Calculated properties

formula & symmetry & case & method & remark & formation energy [eV] \\
\hline
Ta2Pd9Au & P4/mmm & neutral Ta vacancy, 24-atom cell, from the pure elements & r2SCAN meta-GGA & doubtful & 3.15 \\